Calculations on a Se dopant on a Sb site in potassium cesium antimonide (CsK$_{2}$Sb) [Fm$\bar{3}$m] (substitution level 1/8) with SOGGA (remark: doubtful) yield a substitutional energy of -0.49 eV.
With r2SCAN+SOC, we obtain for a Ge dopant on a Si site (site 2 of 3) in Ir$_{3}$RuSi$_{4}$Y$_{2}$ [P$\bar{4}$m2] (substitution level 1/16) (remark: doubtful: it includes the strain energy of another functional's geometry) a substitutional energy of 0.70 eV.
With DFT-r2SCAN, we obtain for P substituting for Se (site 4 of 4) in NbMoS2Se2 [Pm] (1 in 8) (remark: doubtful: it includes the strain energy of another functional's geometry) a substitutional energy of 1.59 eV.
With DFT (LDA), we obtain for a Mg dopant on a Ge site in tetragonal copper cadmium germanium selenide (substitution level 1/5) (remark: doubtful: it includes the strain energy of another functional's geometry) a substitutional energy of -1.05 eV.
Calculations on a Ru dopant on a Nb site in Cr3Si-type Nb$_{3}$Si (substitution level 1/24) with DFT-HSE06 yield a substitutional energy of -1.15 eV.
Calculations on a Cl dopant on a Se site in AgCdCuSe$_{4}$Sn [I$\bar{4}$] (substitution level 1/20) with DFT-PBEsol (remark: doubtful) yield a substitutional energy of -0.21 eV.
With r2SCAN+rVV10, we obtain for As substituting for Se (site 6 of 7) in W3MoSSe7 [Pm] (1 in 14) a substitutional energy of 1.55 eV.
Calculations on an Ir dopant on a Sb site (3-fold site) in Sb$_{4}$Te$_{3}$ [R$\bar{3}$m] (substitution level 1/16) with DFT (LDA) (remark: doubtful: it includes the strain energy of another functional's geometry) yield a substitutional energy of 1.20 eV.
With r2SCAN+rVV10, we obtain for a Be dopant on a Fe site (site 1 of 2) in ferrosoferric oxide (Fe$_{3}$O$_{4}$) [Amm2] (substitution level 1/18) a substitutional energy of -1.90 eV.
Calculations on a Sb dopant on a Hg site in coloradoite (mercuric telluride) (substitution level 1/16) with DFT-r2SCAN (remark: doubtful) yield a substitutional energy of 1.43 eV.
Calculations on a Sb dopant on a Si site (next to 3 Co and 1 Ni) in CoHf$_{2}$NiSi$_{2}$ [R3m] (substitution level 1/8) with DFT (LDA) (remark: doubtful: it includes the strain energy of another functional's geometry) yield a substitutional energy of -0.19 eV.
With DFT-PBEsol, we obtain for a Ni dopant on a vanadium site in NbO$_{4}$V [Pbcn] (substitution level 1/8) a substitutional energy of 3.27 eV.
With DFT-PBEsol, we obtain for a Lu dopant on a Sc site in rocksalt scandium mononitride (substitution level 1/16) a substitutional energy of 0.46 eV.
With DFT-r2SCAN, we obtain for a Zr dopant on a Gd site in C15 GdIr$_{2}$ (substitution level 1/8) a substitutional energy of 0.40 eV.
Calculations on a Cd dopant on a Mn site in CsF$_{4}$Mn [P4/n] (substitution level 1/4) with DFT-PBEsol yield a substitutional energy of 1.34 eV.
With r2SCAN+D3(BJ), we obtain for a Pt dopant on a Nb site in 2H-niobium diselenide (substitution level 1/8) a substitutional energy of 2.08 eV.
Calculations on an Ag dopant on an In site (site 1 of 2) in epsilon-indium monoselenide (substitution level 1/16) with r2SCAN+rVV10 (remark: doubtful) yield a substitutional energy of 2.11 eV.
With DFT-r2SCAN, we obtain for a Cd dopant on an Ir site (site 2 of 2) in IrTa [Pmma] (substitution level 1/12) a substitutional energy of 2.40 eV.
With DFT-r2SCAN, we obtain for an Au dopant on a Cu site in AlCuPt$_{2}$ [P4/mmm] (substitution level 1/8) a substitutional energy of 0.86 eV.
With DFT-HSE06, we obtain for a Pt dopant on an Au site in Au$_{2}$RhSr$_{8}$ [C2/m] (substitution level 1/6) a substitutional energy of -0.46 eV.
Calculations on a Cd dopant on an Ag site in AgAuZr$_{2}$ [I4/mmm] (substitution level 1/8) with DFT-HSE06 yield a substitutional energy of -0.21 eV.
With PET-OMat-S (machine-learned potential), we obtain for a Ge dopant on a Ga site (next to 8 Ga, 2 La and 2 Sc) in Ga$_{6}$LaSc [P4/mmm] (substitution level 1/24) a substitutional energy of -0.06 eV.
Calculations on a Cr dopant on a Co site in double perovskite CoO$_{6}$Sr$_{2}$Te (substitution level 1/4) with DFT-r2SCAN (remark: doubtful: the run may have ended in a false, metastable or unconverged electronic or spin state) yield a substitutional energy of -1.34 eV.
With DFT-r2SCAN, we obtain for an Au dopant on a Pt site in PdPt$_{2}$Si$_{4}$ [R$\bar{3}$m] (substitution level 1/8) a substitutional energy of 1.94 eV.
With r2SCAN+SOC, we obtain for C substituting for As (site 2 of 2) in In4PAs2Sb [I-4] (1 in 8) (remark: doubtful: it includes the strain energy of another functional's geometry) a substitutional energy of 3.58 eV.
Calculations on a H dopant on an O site (site 2 of 2) in ramsdellite titania [Pnma] (substitution level 1/16) with DFT-r2SCAN yield a substitutional energy of 4.33 eV.
Calculations on a Mo dopant on a Ti site in Heusler AlPd$_{2}$Ti (substitution level 1/8) with DFT-HSE06 yield a substitutional energy of 2.52 eV.
Calculations on Re substituting for Cd in chalcopyrite CdGeP2 [I-42d] (1 in 10) with DFT-HSE06 (remark: doubtful: it includes the strain energy of another functional's geometry) yield a substitutional energy of 2.21 eV.
With PET-OMat-S (machine-learned potential), we obtain for a Pb dopant on a Sn site (next to 6 S) in Hf$_{2}$S$_{7}$SeSn$_{2}$ [P3m1] (substitution level 1/6) (remark: doubtful: it includes the strain energy of another functional's geometry) a substitutional energy of 1.30 eV.
With DFT-r2SCAN, we obtain for an In dopant on a Zn site (site 1 of 3) in YbZn$_{11}$ [I4$_{1}$/amd] (substitution level 1/22) a substitutional energy of 0.32 eV.
With DFT-PBEsol, we obtain for a Bi dopant on a Zr site in ordered Zr$_{0.5}$Ti$_{0.5}$O$_{2}$ [P2/c] (substitution level 1/4) a substitutional energy of 7.98 eV.
With r2SCAN+D3(BJ), we obtain for a Cl dopant on a F site (1-fold site) in cesium tetrafluoroantimonate(III) (CsSbF$_{4}$) [C2] (substitution level 1/16) a substitutional energy of 1.99 eV.